Calculated properties

DFT (r2SCAN) gives Sc-site W (next to 7 Cu, 6 Sc and 1 Zn) in Sc₆Cu₅Zn (Cmmm) (sublattice concentration 1/18) a unit cell dimension a of 4.565 Å, a lattice constant b of 13.70 Å, a unit-cell edge length c of 6.513 Å, an average bond length at the dopant site (14 nearest neighbors) of 2.898 Å and a volumetric strain based on volume per atom of -1.326 %.
r²SCAN+D3(BJ) gives HfZrSn2S8 (P2/m) a unit cell dimension a of 6.391 Å, a lattice constant b of 3.644 Å and a unit-cell edge length c of 11.83 Å.
DFT (r2SCAN) predicts that Au-site Cu (next to 11 Au, 1 Pt and 1 Sr) in SrPtAu₁₁ (P1̄) (sublattice concentration 1/22) has a unit cell dimension a of 5.668 Å, a lattice constant b of 7.155 Å, a unit-cell edge length c of 7.238 Å and a volumetric strain based on volume per atom of -0.378 %.
DFT (r2SCAN) predicts that Te substituting for S (site 2 of 3) in Pb6S5Se (P-3m1) (1 in 15) has a unit cell dimension a of 4.275 Å, a unit-cell edge length c of 20.91 Å, an average bond length at the dopant site (6 nearest neighbors) of 3.165 Å and a volumetric strain based on volume per atom of 1.664 %.
DFT (r2SCAN) gives Sn-site Rh in ζ′-Au₅Sn (12.5% Rh substitution) a unit cell dimension a of 5.097 Å, a unit-cell edge length c of 14.57 Å, an average bond length at the dopant site (12 nearest neighbors) of 2.888 Å and a volumetric strain based on volume per atom of -0.964 %.
DFT (r2SCAN) predicts that La3AuAl3Si2 (P31m) has a unit cell dimension a of 7.294 Å and a unit-cell edge length c of 4.440 Å.
DFT (r2SCAN) gives Ta₂NbW₅ (P2/m) a unit cell dimension a of 2.787 Å, a lattice constant b of 9.067 Å, a unit-cell edge length c of 5.311 Å and an angle β between the conventional lattice vectors a and c of 100.0 °.
DFT (r2SCAN) predicts that LaMnSiN (P4/nmm) has a unit cell dimension a of 3.835 Å and a unit-cell edge length c of 8.676 Å.
DFT (r2SCAN) gives Sr₂Pd₂In₃ (C2/m) a unit cell dimension a of 11.20 Å, a lattice constant b of 4.481 Å, a unit-cell edge length c of 7.929 Å, a density of 6.883 g/cc, a mean distance to the closest neighbouring atom of 2.866 Å and an angle β between the conventional lattice vectors a and c of 117.4 °.
DFT (r2SCAN) predicts that Al-site Cr in MoSi2-type Au₂Al (sublattice concentration 1/9) has a unit cell dimension a of 3.330 Å, a unit-cell edge length c of 8.883 Å, an average bond length at the dopant site (14 nearest neighbors) of 2.950 Å and a volumetric strain based on volume per atom of 0.266 %.
DFT (r2SCAN) predicts that Si substituting for Ge in LaIr2Ge (I41/amd) (12.5% Si) has a unit cell dimension a of 4.187 Å, a unit-cell edge length c of 35.95 Å, an average bond length at the dopant site (5 nearest neighbors) of 2.410 Å and a volumetric strain based on volume per atom of -0.545 %.
DFT (r2SCAN) gives P-site S in CrP (chromium(III) phosphide) (P6̄m2) (25% S substitution) a unit cell dimension a of 3.089 Å, a unit-cell edge length c of 2.952 Å, an average bond length at the dopant site (6 nearest neighbors) of 2.312 Å and a volumetric strain based on volume per atom of 0.553 %.
DFT (r2SCAN) predicts that BaMg₂Sb₂ (I4/mmm) has a unit cell dimension a of 4.573 Å and a unit-cell edge length c of 14.81 Å.
DFT (r2SCAN) gives Sn-site Sb in Mg₂Sn₂GeO₈ (C2/m) (sublattice concentration 1/4) a unit cell dimension a of 11.76 Å, a lattice constant b of 3.109 Å, a unit-cell edge length c of 9.902 Å, an average bond length at the dopant site (6 nearest neighbors) of 2.153 Å and a volumetric strain based on volume per atom of 1.136 %.
DFT (r2SCAN) predicts that Ge-site Sn in Ag₂CdGeTe₄ (I4̄2m) (sublattice concentration 1/4) has a unit cell dimension a of 6.389 Å, a unit-cell edge length c of 12.81 Å, an average bond length at the dopant site (4 nearest neighbors) of 2.781 Å and a volumetric strain based on volume per atom of 1.298 %.
DFT (r2SCAN) predicts that Cd₄GeSe₆ (Cc) has a unit cell dimension a of 13.00 Å, a lattice constant b of 7.504 Å and a unit-cell edge length c of 13.01 Å.
DFT (r2SCAN) gives Cs2NaAsBr6 (Fm-3m) a unit cell dimension a of 11.12 Å.
DFT (r2SCAN) predicts that MgCoF₅ (C2/c) (remark: not the ground state) has a unit cell dimension a of 8.382 Å, a lattice constant b of 6.115 Å and a unit-cell edge length c of 7.259 Å.
DFT (r2SCAN) predicts that Au-site Cu in AuAg₃ (I4/mmm) (sublattice concentration 1/8) has a unit cell dimension a of 4.093 Å, a unit-cell edge length c of 8.200 Å, an average bond length at the dopant site (12 nearest neighbors) of 2.851 Å and a volumetric strain based on volume per atom of -0.964 %.
r²SCAN+rVV10 gives Ga substituting for W (site 2 of 3) in NbW3Se4Te4 (P3m1) (1 in 9) a unit cell dimension a of 3.484 Å, a unit-cell edge length c of 27.14 Å, an average bond length at the dopant site (6 nearest neighbors) of 2.780 Å and a volumetric strain based on volume per atom of 1.668 %.
DFT (r2SCAN) gives monoclinic barium bismuth oxide (C2/m) a unit cell dimension a of 10.65 Å, a lattice constant b of 6.156 Å, a unit-cell edge length c of 6.214 Å and an angle β between the conventional lattice vectors a and c of 125.3 °. In experiments on it, a = 4.354 Å (perovskite, pseudo-cubic cell parameter of monoclinic crystal, powder x-ray diffraction, on the paper's own axes).
hybrid DFT (HSE06) gives C-site S in Al₄CO₄ (aluminium tetraoxycarbide) (Cmc2₁) (sublattice concentration 1/4) a unit cell dimension a of 5.669 Å, a lattice constant b of 8.858 Å, a unit-cell edge length c of 9.459 Å, an average bond length at the dopant site (4 nearest neighbors) of 2.353 Å and a volumetric strain based on volume per atom of 6.405 %.
r²SCAN+D3(BJ) gives Pt-site Sb (site 1 of 2) in SnPt₃Se₈ (C2/m) (sublattice concentration 1/6) a unit cell dimension a of 23.74 Å, a lattice constant b of 3.753 Å, a unit-cell edge length c of 6.512 Å, an average bond length at the dopant site (6 nearest neighbors) of 2.738 Å and a volumetric strain based on volume per atom of 3.270 %.
DFT (r2SCAN) gives Mo₃Co (Pm3̄n) a unit cell dimension a of 4.879 Å, a density of 9.918 g/cc, a mean distance to the closest neighbouring atom of 2.511 Å and a mean nearest-neighbour (NN) distance of cobalt for a coordination number of 12 of 2.727 Å.
DFT (r2SCAN) gives Cs4PtO4 (C2/m) a unit cell dimension a of 10.29 Å, a lattice constant b of 6.695 Å, a unit-cell edge length c of 6.678 Å, a density of 5.998 g/cc, a mean distance to the closest neighbouring atom of 2.383 Å and an angle β between the conventional lattice vectors a and c of 107.8 °.
DFT (r2SCAN) predicts that Mg6ZnGa (Fmmm) has a unit cell dimension a of 6.400 Å, a lattice constant b of 8.123 Å and a unit-cell edge length c of 12.45 Å.
DFT (r2SCAN) predicts that Si-site Al (site 2 of 8) in SnGe₂Si₄ (C2) (sublattice concentration 1/16) has a unit cell dimension a of 5.665 Å, a lattice constant b of 40.13 Å, a unit-cell edge length c of 4.011 Å, an average bond length at the dopant site (4 nearest neighbors) of 2.465 Å and a volumetric strain based on volume per atom of 0.834 %.
DFT (r2SCAN) predicts that BaZn₂Al (R3̄m) has a unit cell dimension a of 4.417 Å, a unit-cell edge length c of 17.82 Å, a density of 4.882 g/cc, a mean distance to the closest neighbouring atom of 2.833 Å and a minimum interatomic distance of 2.607 Å.
DFT (r2SCAN) gives Se-site Te (site 1 of 4) in Zn₃SSe₂ (Cm) (sublattice concentration 1/12) a unit cell dimension a of 14.68 Å, a lattice constant b of 3.952 Å, a unit-cell edge length c of 9.436 Å, an average bond length at the dopant site (4 nearest neighbors) of 2.579 Å and a volumetric strain based on volume per atom of 1.390 %.
DFT (r2SCAN) predicts that Al-site Si (next to 3 Sb and 1 Se) in Al₅Sb₃Se₃ (Pmm2) (5% Si substitution) has a unit cell dimension a of 4.195 Å, a lattice constant b of 12.44 Å, a unit-cell edge length c of 5.976 Å, an average bond length at the dopant site (4 nearest neighbors) of 2.542 Å and a volumetric strain based on volume per atom of -0.260 %.
DFT (r2SCAN) predicts that La2Rh3Ge (P63/mmc) has a unit cell dimension a of 5.680 Å and a unit-cell edge length c of 8.168 Å.
DFT (r2SCAN) predicts that C-site Ge in Hf₆C (P3̄1m) (sublattice concentration 1/4) has a unit cell dimension a of 5.626 Å, a unit-cell edge length c of 5.302 Å, an average bond length at the dopant site (6 nearest neighbors) of 2.552 Å and a volumetric strain based on volume per atom of 2.935 %.